First-principles data

Q: What does hybrid DFT (HSE06) give for monoclinic AlCrCl6 (space group No. 5)?
A: The calculated monolayer band gap is 4.19 eV.

Task: estimate the DFT (r2SCAN) result for the (110) face of beta-Cu2P2O7 (O-terminated, with O and Cu beneath).
Answer: surface energy σ 0.55 J m⁻²

Q: What does hybrid DFT (HSE06) give for the (Ti_Al + Ge_Al) complex in sapphire (Al2O3)?
A: The E_bind (Fermi energy at the valence band edge, isolated defects minus complex) is -0.37 eV, the E_bind (Fermi energy at mid-gap, isolated defects minus complex) is 0.07 eV and the E_bind (neutral defects, isolated defects minus complex) is 0.21 eV.

Task: estimate the DFT (r2SCAN) result for the (001) face of orthorhombic Ba2ReO5 (space group No. 62) (Ba-terminated, with O beneath, from the bulk band edges) (remark: The ionisation energy lies outside the usual range, so it may be wrong).
Answer: VBM depth below vacuum 1.44 eV

Q: What does DD-RSH-CAM give for Si on Al's site in Ca2Al2Sn2O9 (space group Pbcn) (remark: further charges may be stable)?
A: The E(+1/−1) - E_VBM is 6.23 eV and the E_CBM - E(+1/−1) is 0.42 eV.

Task: estimate the r²SCAN+rVV10 result for the (001) face of monoclinic SrPdPtBi2 (space group No. 11) (terminated by a half-occupied layer of Sr, with Pd beneath).
Answer: workfunction 2.56 eV

Q: What does PBE0 give for the (S_O + Lu_Hf) complex in monoclinic HfO2 (remark: Lu_Hf–S_O(+7) may not be converged; S_O(+8) may not be converged; a level of Lu_Hf–S_O may be missing)?
A: The E_bind ((Lu_Hf–S_O) (q = +7) from Lu_Hf (q = -1) + S_O (q = +8), isolated defects minus complex) is 1.90 eV.

Task: estimate the DFT (r2SCAN) result for the (001) face of monoclinic Hf4AlSi4 (space group No. 12) (terminated by a half-occupied layer of Al, with HfSi beneath).
Answer: shift of the outer Al atoms toward the vacuum, relative to the slab midplane -0.15 Å

Q: What does DFT (r2SCAN) give for the (112) face of tetragonal Ag2MgGeS4 (space group No. 82) (S-terminated, with Ag2MgGe beneath, from the bulk band edges)?
A: The VBM depth below vacuum is 6.98 eV.

Task: estimate the DFT (r2SCAN) result for the (0001) face of rhombohedral NaSnS2 (space group No. 166) (terminated by a half-occupied layer of Na, with S beneath).
Answer: workfunction 1.38 eV

Task: estimate the DFT (r2SCAN) result for the (100) face of C15 GdMg2 (terminated by a half-occupied layer of Mg, with Gd beneath).
Answer: shift of the outer Mg atoms toward the vacuum, relative to the slab midplane -0.12 Å

Q: What does r²SCAN with HSE06 band edges give for Ga on Ge's site in rutile GeO2 (space group P42/mnm) (remark: further charges may be stable)?
A: The FWHM at 300 K of the luminescence from electron capture by a centre of charge 0 is 0.65 eV.